Relaxed structures from a DFT study of a Si vacancy near the interface of SiO2 on Si(001) (model 3)

They can include metastable forms and reference structures, such as a clean host or a free molecule. Learned potentials proposed many of the starting structures, and made any amorphous part.

A periodic cell (H6O69Si132, charge -2), relaxed in r2SCAN:
207
Lattice="10.8886 0 0 0 10.8886 0 0.5359 0.1607 30.0152" pbc="T T T"
O 8.32 2.721 0.242
O 2.819 8.211 0.152
Si 1.308 1.269 0.726
Si 4.389 4.098 0.672
Si 1.678 7.123 0.653
Si 3.937 9.327 0.653
Si 7.256 1.582 0.802
Si 7.46 7.388 0.787
Si 9.149 9.093 0.761
Si 9.439 3.766 0.875
Si 2.814 5.412 1.863
Si 5.576 8.217 1.946
Si 2.844 0.041 1.99
Si 8.326 5.522 1.97
Si 0.087 8.216 1.99
Si 5.673 2.772 2.076
Si 8.299 10.843 2.092
Si 0.039 2.582 2.18
Si 4.223 1.395 3.348
Si 1.472 4.078 3.314
Si 4.212 6.774 3.262
Si 6.972 4.185 3.401
Si 9.703 6.797 3.384
Si 1.447 9.582 3.355
Si 6.83 9.577 3.406
Si 9.61 1.261 3.53
Si 2.839 8.159 4.615
Si 2.837 2.747 4.678
Si 8.271 2.749 4.734
Si 0.143 5.423 4.716
Si 5.538 5.483 4.707
Si 8.261 8.174 4.661
Si 5.517 0.043 4.756
Si 0.124 10.847 4.811
Si 1.497 6.819 6.033
Si 4.149 9.522 6.044
Si 1.477 1.39 6.07
Si 6.893 1.409 6.086
Si 4.181 4.112 6.052
Si 9.653 4.079 6.078
Si 6.907 6.841 6.061
Si 9.596 9.497 6.087
Si 10.994 2.725 7.428
Si 5.529 2.764 7.407
Si 8.266 5.447 7.383
Si 2.833 5.47 7.405
Si 10.98 8.144 7.385
Si 5.526 8.192 7.404
Si 2.808 10.891 7.395
Si 8.253 10.905 7.407
Si 4.163 1.389 8.725
Si 9.622 6.795 8.743
Si 1.422 9.536 8.738
Si 9.611 1.368 8.782
Si 1.468 4.1 8.755
Si 6.906 4.106 8.762
Si 4.172 6.836 8.784
Si 6.87 9.565 8.764
Si 5.492 0.057 10.087
Si 2.829 2.739 10.096
Si 8.238 2.734 10.123
Si 10.977 5.437 10.086
Si 5.548 5.464 10.117
Si 2.777 8.206 10.105
Si 8.247 8.168 10.059
Si 10.966 10.877 10.114
Si 1.466 1.368 11.436
Si 1.436 6.796 11.448
Si 9.582 9.501 11.444
Si 4.108 9.624 11.445
Si 6.821 1.401 11.479
Si 4.195 4.085 11.472
Si 9.621 4.099 11.457
Si 6.897 6.847 11.466
Si 5.483 8.263 12.717
Si 8.153 10.838 12.738
Si 11.003 2.72 12.76
Si 2.849 5.475 12.778
Si 8.264 5.461 12.803
Si 10.903 8.1 12.792
Si 5.503 2.757 12.912
Si 2.777 10.955 12.887
Si 9.546 1.329 13.968
Si 1.494 4.093 14.102
Si 4.205 6.901 14.097
Si 1.366 9.48 14.092
Si 6.88 4.191 14.208
Si 9.533 6.826 14.244
Si 6.803 9.531 14.177
Si 4.122 1.422 14.342
Si 10.697 10.701 15.306
Si 8.307 2.719 15.377
Si 11.009 5.413 15.451
Si 5.887 5.958 15.465
Si 7.868 7.933 15.549
Si 2.776 8.209 15.467
Si 2.997 3.08 15.634
Si 5.516 10.908 15.656
O 0.813 0.731 16.24
Si 10 3.696 16.668
Si 4.228 4.813 16.707
Si 9.094 9.651 16.739
Si 7.196 1.256 16.819
Si 1.677 6.59 16.761
Si 4.225 9.359 16.92
O 2.232 2.627 17.068
Si 0.707 2.048 17.171
O 2.957 5.699 17.303
O 8.202 10.929 17.321
O 5.12 8.161 17.696
O 4.865 4.068 18.021
H 9.516 4.127 18.004
H 3.474 10.083 17.989
O 6.803 2.235 18.103
O 0.845 7.132 18.072
O 9.913 9.103 18.066
O 11.15 1.471 18.618
Si 6.213 3.6 18.758
O 7.242 4.871 18.801
O 9.191 6.7 18.813
Si 10.434 7.754 18.789
Si 5.895 8.01 19.124
Si 7.695 6.347 19.354
O 6.291 9.584 19.537
Si 10.865 1.294 20.174
O 5.795 3.249 20.279
O 10.928 8.145 20.291
O 4.802 0.796 20.598
O 9.275 1.215 20.564
O 0.62 10.766 20.666
Si 5.731 10.385 20.847
O 0.626 2.572 20.889
O 3.256 2.854 20.995
O 7.879 6.236 20.983
Si 4.771 2.337 21.127
Si 4.723 7.703 21.179
Si 10.86 9.414 21.282
O 1.675 4.918 21.448
O 3.189 7.171 21.362
Si 1.837 3.297 21.647
O 9.289 9.691 21.597
O 7.016 10.976 21.622
Si 8.606 0.266 21.705
O 4.87 9.274 21.682
O 5.625 6.773 22.17
Si 2.458 6.055 22.287
Si 7.083 6.114 22.381
O 5.292 2.469 22.661
O 0.732 9.112 22.666
O 6.987 4.555 22.815
O 3.583 5.235 23.118
O 8.911 0.906 23.153
O 1.687 2.81 23.175
O 1.501 6.747 23.385
O 7.802 6.972 23.543
Si 6.197 3.398 23.63
H 2.055 3.316 23.907
Si 0.759 8.084 23.905
O 7.211 2.448 24.448
O 10.169 7.684 24.372
Si 8.164 1.148 24.559
O 5.259 4.135 24.723
Si 3.952 5.072 24.674
Si 8.72 7.201 24.847
O 7.292 10.719 24.957
O 1.516 8.759 25.144
O 2.684 4.292 25.326
O 4.192 6.514 25.339
O 9.339 1.438 25.622
O 8.82 5.771 25.608
O 8.108 8.35 25.824
O 5.557 8.764 25.751
Si 6.984 9.511 26.001
H 2.956 10.652 25.975
O 0.772 2.709 26.2
Si 4.621 7.623 26.442
Si 2.227 9.461 26.42
Si 2.047 3.594 26.645
Si 10.195 2.227 26.732
O 3.293 8.363 27.004
O 9.389 3.587 27.104
Si 9.019 5.168 27.098
O 3.172 2.641 27.29
O 5.346 4.155 27.449
O 1.113 9.909 27.509
O 6.961 10.183 27.474
O 5.436 6.826 27.596
O 5.392 1.442 27.739
O 1.665 4.782 27.653
O 10.223 6.03 27.773
O 10.433 1.167 27.93
O 7.638 5.362 27.895
Si 4.601 2.824 28.024
Si 6.056 5.437 28.17
Si 6.159 0.236 28.526
Si 0.618 5.527 28.637
Si 11.088 10.713 28.591
O 9.963 9.712 29.185
O 1.411 6.743 29.324
O 5.09 10.2 29.309
H 7.692 7.323 29.368
O 7.211 0.952 29.502
O 4.408 3.117 29.6
H 2.331 2.382 29.736
O 10.947 4.437 29.67
O 5.78 5.34 29.76
O 1.069 0.261 29.87

A periodic cell (H6O69Si132), relaxed in HSE06:
207
Lattice="10.8886 0 0 0 10.8886 0 0.5359 0.1607 30.0152" pbc="T T T"
O 2.822 8.194 0.177
O 8.315 2.717 0.278
Si 1.669 7.11 0.64
Si 3.938 9.317 0.646
Si 1.293 1.267 0.721
Si 4.39 4.115 0.655
Si 7.246 1.575 0.799
Si 7.463 7.381 0.793
Si 9.152 9.101 0.757
Si 9.434 3.774 0.867
Si 2.821 5.416 1.872
Si 2.828 0.025 1.988
Si 8.321 5.518 1.988
Si 0.092 8.208 1.989
Si 5.581 8.208 1.951
Si 5.663 2.77 2.07
Si 8.299 10.843 2.1
Si 0.05 2.602 2.18
Si 4.223 1.379 3.337
Si 1.486 4.079 3.323
Si 4.224 6.764 3.27
Si 6.975 4.163 3.404
Si 9.714 6.786 3.386
Si 1.455 9.564 3.361
Si 6.84 9.563 3.408
Si 9.631 1.258 3.521
Si 2.85 8.145 4.636
Si 2.85 2.732 4.688
Si 8.287 2.729 4.749
Si 0.159 5.421 4.733
Si 5.553 5.467 4.721
Si 8.27 8.159 4.682
Si 5.528 0.032 4.763
Si 0.138 10.839 4.819
Si 1.498 1.371 6.08
Si 6.91 1.384 6.096
Si 4.203 4.09 6.06
Si 9.674 4.064 6.085
Si 1.514 6.803 6.053
Si 6.923 6.816 6.074
Si 4.172 9.506 6.056
Si 9.616 9.483 6.094
Si 5.553 2.741 7.427
Si 11.018 2.703 7.448
Si 2.855 5.446 7.426
Si 8.288 5.427 7.405
Si 11.001 8.129 7.407
Si 5.551 8.171 7.428
Si 2.829 10.873 7.417
Si 8.273 10.881 7.429
Si 4.192 1.364 8.745
Si 9.641 1.336 8.796
Si 1.5 4.069 8.776
Si 6.933 4.079 8.78
Si 4.203 6.804 8.804
Si 9.653 6.769 8.763
Si 1.448 9.514 8.756
Si 6.903 9.535 8.79
Si 2.857 2.703 10.127
Si 8.271 2.698 10.141
Si 5.581 5.431 10.141
Si 11.015 5.411 10.111
Si 8.282 8.134 10.092
Si 2.801 8.176 10.124
Si 5.527 10.922 10.114
Si 11 10.854 10.144
Si 1.502 1.33 11.474
Si 6.871 1.364 11.504
Si 4.235 4.044 11.492
Si 9.67 4.048 11.464
Si 1.47 6.769 11.472
Si 6.936 6.803 11.485
Si 9.629 9.464 11.469
Si 4.133 9.596 11.451
Si 5.512 8.233 12.712
Si 11.041 2.682 12.797
Si 2.891 5.439 12.794
Si 8.318 5.404 12.81
Si 10.962 8.075 12.836
Si 8.205 10.803 12.763
Si 5.549 2.717 12.942
Si 2.817 10.91 12.921
Si 9.589 1.287 14.012
Si 1.539 4.067 14.122
Si 4.247 6.874 14.097
Si 6.952 4.141 14.231
Si 9.592 6.749 14.25
Si 1.443 9.429 14.162
Si 6.82 9.497 14.167
Si 4.188 1.358 14.366
Si 10.704 10.605 15.349
Si 8.341 2.65 15.435
Si 5.958 5.95 15.445
Si 11.069 5.368 15.498
Si 7.835 7.814 15.485
Si 2.868 8.142 15.538
Si 3.058 3.035 15.629
Si 5.55 10.821 15.699
O 0.74 0.583 16.388
Si 10.06 3.628 16.678
Si 4.316 4.768 16.739
Si 1.752 6.533 16.82
Si 9.065 9.499 16.753
Si 7.226 1.152 16.863
O 2.275 2.526 17.013
Si 4.309 9.266 17.036
Si 0.748 1.978 17.202
O 3.045 5.641 17.334
O 8.221 10.802 17.318
H 3.428 10.1 17.911
O 5.006 4.014 17.995
H 9.599 4.06 18.014
O 9.91 8.931 18.026
O 0.949 7.088 18.132
O 6.832 2.098 18.152
O 0.338 1.553 18.694
Si 6.288 3.481 18.808
O 9.338 6.519 18.841
O 6.791 7.247 18.772
Si 10.499 7.656 18.829
O 7.398 4.672 18.865
Si 5.506 8.271 18.922
Si 7.851 6.151 19.366
O 6.023 9.773 19.415
Si 10.866 1.327 20.229
O 5.779 3.17 20.296
O 10.931 8.156 20.305
O 9.265 1.24 20.547
O 4.634 0.82 20.725
O 0.602 10.782 20.677
Si 5.624 10.446 20.841
O 0.582 2.597 20.985
O 3.213 2.971 20.987
O 7.953 6.185 20.978
Si 4.631 7.751 21.087
Si 4.688 2.374 21.179
Si 10.827 9.436 21.287
O 3.121 7.207 21.354
O 6.974 0.118 21.508
O 1.606 4.963 21.518
O 9.249 9.713 21.549
Si 8.558 0.283 21.659
Si 1.803 3.347 21.698
O 4.874 9.266 21.683
O 5.619 6.743 21.891
Si 2.417 6.107 22.317
Si 7.043 6.113 22.309
O 5.202 2.525 22.705
O 0.673 9.151 22.684
O 6.919 4.572 22.775
O 8.825 0.905 23.119
O 3.568 5.313 23.134
O 1.729 2.824 23.214
O 1.48 6.806 23.421
O 7.666 6.984 23.519
Si 6.151 3.44 23.638
H 2.083 3.339 23.944
Si 0.675 8.111 23.912
O 10.069 7.675 24.278
O 7.176 2.487 24.431
Si 8.117 1.179 24.535
O 5.246 4.202 24.74
Si 3.928 5.117 24.685
Si 8.63 7.218 24.794
O 7.237 10.768 24.965
O 1.362 8.771 25.199
O 2.672 4.312 25.333
O 4.155 6.552 25.359
O 9.314 1.472 25.574
O 8.762 5.807 25.587
O 8.05 8.38 25.772
O 5.507 8.805 25.78
H 2.877 10.658 25.911
Si 6.941 9.544 25.987
O 0.75 2.723 26.209
Si 2.159 9.482 26.41
Si 4.573 7.66 26.456
Si 2.026 3.607 26.639
Si 10.158 2.248 26.697
O 3.236 8.396 26.996
O 9.354 3.612 27.071
Si 8.982 5.192 27.064
O 3.15 2.662 27.302
O 5.331 4.167 27.462
O 1.102 9.957 27.545
O 6.945 10.2 27.472
O 5.382 6.848 27.612
O 1.642 4.789 27.654
O 5.368 1.456 27.772
O 10.193 6.033 27.759
O 10.368 1.181 27.903
O 7.611 5.398 27.882
Si 4.58 2.842 28.026
Si 6.03 5.463 28.156
Si 6.147 0.244 28.524
Si 0.587 5.533 28.615
Si 11.039 10.751 28.582
O 9.936 9.726 29.194
O 1.384 6.733 29.335
O 5.095 10.2 29.326
H 7.715 7.305 29.377
O 7.2 0.943 29.517
O 4.387 3.14 29.607
H 2.367 2.357 29.742
O 10.922 4.455 29.669
O 5.774 5.358 29.757
O 0.977 0.312 29.891

A periodic cell (H6O69Si132, charge -1, net moment 1 μB), relaxed in HSE06:
207
Lattice="10.8886 0 0 0 10.8886 0 0.5359 0.1607 30.0152" pbc="T T T"
O 2.818 8.197 0.181
O 8.309 2.721 0.274
Si 1.669 7.106 0.643
Si 1.294 1.266 0.724
Si 4.397 4.116 0.666
Si 3.931 9.321 0.657
Si 7.244 1.576 0.801
Si 7.462 7.384 0.797
Si 9.155 9.103 0.765
Si 9.43 3.773 0.873
Si 2.822 5.418 1.876
Si 2.825 0.03 1.999
Si 8.322 5.523 1.994
Si 0.094 8.209 1.994
Si 5.58 8.213 1.956
Si 5.667 2.773 2.081
Si 8.299 10.849 2.104
Si 0.043 2.596 2.183
Si 4.22 1.387 3.347
Si 1.481 4.081 3.324
Si 4.22 6.771 3.276
Si 6.975 4.171 3.414
Si 9.712 6.794 3.393
Si 1.451 9.57 3.37
Si 6.838 9.573 3.413
Si 9.623 1.265 3.531
Si 2.849 8.155 4.646
Si 2.846 2.744 4.697
Si 0.158 5.429 4.738
Si 5.549 5.477 4.728
Si 8.271 8.173 4.689
Si 5.528 0.043 4.771
Si 8.285 2.742 4.76
Si 0.134 10.85 4.826
Si 1.491 1.385 6.088
Si 6.907 1.4 6.107
Si 4.196 4.105 6.071
Si 9.671 4.08 6.096
Si 1.511 6.815 6.062
Si 6.918 6.832 6.076
Si 4.171 9.519 6.064
Si 9.615 9.5 6.107
Si 5.549 2.758 7.438
Si 8.282 5.449 7.41
Si 2.85 5.464 7.44
Si 11.002 8.147 7.419
Si 5.553 8.186 7.436
Si 2.827 10.889 7.422
Si 8.273 10.904 7.443
Si 11.015 2.722 7.458
Si 4.187 1.379 8.754
Si 9.636 1.366 8.814
Si 1.49 4.092 8.79
Si 6.924 4.108 8.789
Si 4.202 6.825 8.814
Si 9.643 6.794 8.768
Si 1.454 9.531 8.769
Si 6.904 9.554 8.798
Si 2.858 2.728 10.133
Si 10.999 5.44 10.119
Si 2.811 8.198 10.144
Si 8.282 8.162 10.108
Si 5.524 10.936 10.12
Si 11.003 10.877 10.148
Si 8.261 2.738 10.156
Si 5.577 5.46 10.158
Si 1.504 1.356 11.476
Si 6.854 1.395 11.501
Si 4.227 4.071 11.505
Si 9.641 4.107 11.49
Si 1.462 6.792 11.476
Si 6.927 6.842 11.504
Si 9.638 9.495 11.481
Si 4.153 9.607 11.483
Si 11.029 2.72 12.776
Si 2.871 5.461 12.804
Si 5.526 8.252 12.776
Si 8.197 10.84 12.75
Si 8.291 5.47 12.859
Si 10.97 8.104 12.852
Si 2.826 10.938 12.925
Si 5.539 2.744 12.954
Si 9.587 1.327 13.981
Si 1.512 4.08 14.123
Si 4.244 6.854 14.124
Si 1.465 9.459 14.17
Si 6.88 9.535 14.201
Si 6.897 4.195 14.254
Si 9.568 6.846 14.29
Si 4.167 1.396 14.382
Si 10.773 10.716 15.329
Si 8.358 2.728 15.389
Si 11.049 5.421 15.467
Si 5.879 5.929 15.528
Si 7.945 7.992 15.618
Si 2.905 8.175 15.551
Si 3.001 3.046 15.659
Si 5.599 10.897 15.677
O 0.867 0.79 16.223
Si 10.035 3.712 16.691
Si 4.222 4.759 16.701
Si 9.184 9.686 16.747
Si 7.267 1.266 16.838
Si 1.722 6.574 16.797
Si 4.502 9.233 16.968
O 2.251 2.636 17.105
Si 0.732 2.059 17.208
O 2.969 5.647 17.323
O 8.287 10.956 17.327
O 4.881 3.974 17.97
H 9.52 4.163 18.005
H 3.703 9.945 18.016
O 6.877 2.248 18.107
O 0.853 7.097 18.082
O 9.987 9.107 18.063
O 11.161 1.44 18.628
Si 6.235 3.603 18.737
O 7.219 4.907 18.742
Si 5.895 8.134 18.666
O 9.18 6.723 18.788
Si 10.448 7.742 18.791
Si 7.635 6.421 19.222
O 6.241 9.592 19.412
O 4.8 7.416 19.688
Si 10.876 1.252 20.185
O 5.804 3.252 20.25
O 10.935 8.115 20.294
O 4.812 0.804 20.557
O 9.287 1.165 20.563
Si 5.707 10.357 20.742
O 0.638 10.731 20.675
O 0.63 2.532 20.898
O 7.684 6.388 20.866
O 3.259 2.865 20.97
Si 4.774 2.34 21.088
Si 4.532 7.693 21.255
Si 10.878 9.379 21.288
O 1.624 4.884 21.493
O 7.013 10.877 21.533
Si 1.841 3.264 21.647
O 3.012 7.245 21.569
O 4.816 9.266 21.563
O 9.312 9.655 21.609
Si 8.59 0.207 21.677
O 5.509 6.815 22.199
Si 6.986 6.176 22.302
Si 2.33 6.03 22.382
O 5.288 2.485 22.625
O 6.936 4.605 22.712
O 0.751 9.057 22.669
O 8.838 0.855 23.131
O 1.726 2.744 23.168
O 3.499 5.234 23.165
O 1.329 6.648 23.487
O 7.753 6.978 23.479
Si 6.192 3.442 23.561
H 2.121 3.234 23.891
Si 0.684 8.062 23.928
O 7.221 2.506 24.378
O 10.065 7.782 24.37
Si 8.113 1.17 24.525
O 5.278 4.176 24.681
Si 3.942 5.065 24.692
Si 8.632 7.234 24.799
O 7.202 10.782 24.976
O 1.452 8.723 25.169
O 2.717 4.236 25.361
O 4.156 6.505 25.369
O 9.298 1.454 25.583
O 8.777 5.82 25.589
O 7.99 8.366 25.774
O 5.466 8.805 25.771
H 2.907 10.628 25.95
Si 6.901 9.546 25.982
O 0.751 2.691 26.205
Si 2.176 9.446 26.416
Si 4.567 7.632 26.453
Si 10.155 2.232 26.693
Si 2.023 3.572 26.655
O 3.234 8.353 27.024
O 9.368 3.608 27.059
Si 8.985 5.186 27.059
O 3.124 2.629 27.359
O 5.298 4.163 27.456
O 1.08 9.925 27.515
O 6.915 10.187 27.474
O 1.621 4.776 27.639
O 5.4 6.84 27.604
O 5.37 1.458 27.772
O 10.184 6.029 27.774
O 10.367 1.167 27.901
O 7.604 5.364 27.867
Si 4.57 2.832 28.042
Si 6.026 5.447 28.149
Si 6.139 0.242 28.53
Si 0.585 5.524 28.617
Si 11.049 10.737 28.571
O 9.947 9.725 29.202
O 1.39 6.721 29.333
O 5.08 10.211 29.337
H 7.716 7.305 29.379
O 7.199 0.94 29.516
O 4.403 3.13 29.623
O 10.925 4.447 29.673
O 5.777 5.349 29.75
H 2.369 2.379 29.768
O 1.018 0.307 29.855

A periodic cell (H6O69Si132, charge -2), relaxed in HSE06:
207
Lattice="10.8886 0 0 0 10.8886 0 0.5359 0.1607 30.0152" pbc="T T T"
O 2.823 8.195 0.186
O 8.311 2.715 0.282
Si 1.283 1.258 0.724
Si 4.39 4.087 0.662
Si 1.686 7.098 0.662
Si 3.937 9.318 0.665
Si 7.247 1.567 0.808
Si 7.453 7.372 0.797
Si 9.157 9.081 0.755
Si 9.426 3.759 0.912
Si 2.823 5.399 1.88
Si 2.813 0.023 1.999
Si 8.302 5.513 2.005
Si 0.087 8.192 1.996
Si 5.574 8.2 1.966
Si 5.652 2.749 2.08
Si 8.298 10.83 2.096
Si 10.922 2.569 2.207
Si 1.469 4.073 3.328
Si 4.206 6.757 3.284
Si 4.201 1.379 3.353
Si 6.946 4.16 3.416
Si 9.693 6.789 3.398
Si 1.43 9.564 3.369
Si 6.83 9.568 3.413
Si 9.603 1.243 3.544
Si 2.822 8.144 4.641
Si 2.829 2.738 4.704
Si 0.137 5.421 4.737
Si 5.52 5.457 4.74
Si 8.251 8.169 4.697
Si 5.51 0.034 4.769
Si 8.257 2.728 4.759
Si 0.113 10.833 4.839
Si 1.467 1.384 6.087
Si 6.878 1.393 6.114
Si 4.167 4.089 6.097
Si 9.639 4.075 6.086
Si 1.479 6.813 6.065
Si 6.882 6.829 6.068
Si 4.141 9.514 6.051
Si 9.588 9.492 6.125
Si 10.983 2.723 7.449
Si 8.24 5.444 7.393
Si 2.813 5.465 7.448
Si 10.97 8.136 7.437
Si 5.507 8.182 7.424
Si 2.803 10.885 7.413
Si 5.52 2.735 7.464
Si 8.236 10.897 7.455
Si 4.155 1.342 8.779
Si 9.601 1.379 8.806
Si 1.44 4.1 8.79
Si 6.888 4.12 8.787
Si 4.157 6.838 8.817
Si 9.58 6.784 8.765
Si 1.428 9.542 8.764
Si 6.846 9.543 8.794
Si 2.827 2.738 10.109
Si 8.231 2.757 10.149
Si 10.918 5.43 10.119
Si 8.203 8.143 10.104
Si 10.973 10.892 10.131
Si 5.536 5.478 10.153
Si 2.767 8.213 10.157
Si 5.478 10.881 10.167
Si 1.364 6.818 11.437
Si 9.568 9.508 11.418
Si 1.475 1.38 11.452
Si 6.81 1.419 11.466
Si 4.188 4.085 11.476
Si 9.575 4.118 11.536
Si 6.882 6.821 11.548
Si 4.124 9.537 11.577
Si 2.775 5.478 12.713
Si 8.181 10.883 12.693
Si 11.004 2.73 12.78
Si 10.846 8.124 12.811
Si 2.799 0.102 12.911
Si 5.559 2.811 12.915
Si 8.163 5.412 12.943
Si 5.462 8.122 12.925
Si 9.556 1.347 13.985
Si 1.473 4.133 14.097
Si 1.323 9.543 14.05
Si 6.826 9.636 14.131
Si 4.07 6.682 14.236
Si 4.137 1.536 14.315
Si 9.485 6.839 14.294
Si 6.694 4.274 14.407
Si 8.317 2.787 15.31
Si 2.735 8.272 15.342
Si 10.772 10.796 15.359
Si 11.039 5.481 15.474
Si 5.571 0.158 15.578
Si 3.123 3.298 15.6
Si 7.955 8.193 15.591
O 0.937 0.842 16.209
Si 4.463 5.267 16.288
Si 10.038 3.717 16.626
Si 5.956 7.39 16.646
Si 4.46 9.244 16.565
Si 1.772 6.678 16.726
Si 7.278 1.342 16.805
Si 9.204 9.772 16.819
O 2.34 2.8 17.017
Si 0.845 2.159 17.144
O 3.101 5.828 17.16
O 8.286 0.15 17.366
O 5.262 4.407 17.494
H 3.958 9.571 17.933
H 9.531 4.126 17.958
O 6.858 2.342 18.051
O 0.97 7.205 18.058
O 9.939 9.092 18.135
O 0.445 1.554 18.61
Si 6.263 3.775 18.563
Si 10.583 7.777 18.837
Si 6.308 7.893 18.857
O 7.412 4.874 18.967
O 9.442 6.635 19.002
O 6.386 9.501 19.348
Si 7.935 6.319 19.549
O 4.975 7.343 19.687
O 5.487 3.396 19.943
Si 10.935 1.342 20.138
O 11.15 8.224 20.296
O 4.931 0.796 20.359
O 9.337 1.189 20.471
Si 5.809 10.34 20.612
O 0.724 10.851 20.697
Si 4.754 2.33 20.888
O 0.562 2.643 20.92
O 3.186 2.688 20.953
O 8.071 6.181 21.184
Si 4.678 7.687 21.223
Si 10.991 9.476 21.284
O 1.756 4.91 21.435
O 7.083 10.89 21.441
O 4.921 9.278 21.484
O 9.403 9.692 21.543
Si 8.653 0.232 21.592
Si 1.845 3.282 21.63
O 3.153 7.268 21.553
O 5.678 6.83 22.167
Si 2.427 6.065 22.334
O 5.381 2.489 22.39
Si 7.101 6.134 22.459
O 0.799 9.155 22.705
O 6.936 4.588 22.903
O 8.877 0.865 23.065
O 1.722 2.823 23.172
O 3.567 5.274 23.164
O 1.384 6.694 23.395
Si 6.144 3.333 23.527
O 7.724 6.987 23.682
H 2.011 3.38 23.896
Si 0.736 8.084 23.9
O 7.132 2.354 24.346
O 10.123 7.771 24.359
Si 8.145 1.11 24.47
O 5.135 3.924 24.657
Si 3.952 5.007 24.687
Si 8.728 7.223 24.903
O 7.331 10.668 24.949
O 1.512 8.686 25.171
O 2.639 4.323 25.358
O 4.314 6.409 25.389
O 9.314 1.477 25.524
O 8.909 5.787 25.641
O 5.585 8.73 25.768
O 8.135 8.338 25.931
Si 7.002 9.495 26.016
H 2.964 10.591 25.971
O 0.771 2.668 26.189
Si 4.664 7.576 26.449
Si 2.241 9.397 26.418
Si 2.027 3.568 26.643
Si 10.178 2.193 26.667
O 3.316 8.298 26.985
O 9.411 3.56 27.103
Si 9.043 5.141 27.109
O 3.168 2.63 27.281
O 5.347 4.151 27.446
O 1.148 9.857 27.533
O 6.94 10.195 27.476
O 5.466 6.823 27.645
O 1.633 4.713 27.695
O 10.392 1.084 27.833
O 5.378 1.444 27.768
O 10.215 5.993 27.847
O 7.649 5.322 27.887
Si 4.59 2.827 28.015
Si 6.074 5.418 28.171
Si 6.15 0.236 28.533
Si 11.082 10.684 28.552
Si 0.62 5.489 28.674
O 9.974 9.683 29.187
O 1.434 6.703 29.341
O 5.096 10.201 29.34
H 7.7 7.298 29.38
O 7.207 0.943 29.512
O 4.383 3.133 29.589
O 10.964 4.432 29.746
O 1.023 0.302 29.834
H 2.354 2.382 29.775
O 5.809 5.307 29.766
